At the PBEsol level, ordered Cd0.5Hg0.5Te (R3m, no. 160) shows a ΔEf of -0.3 eV/atom.